Mg₅O₃ (P3̄m1, no. 164) was studied in r2SCAN, where its energy above competing phases equals 25 meV/atom.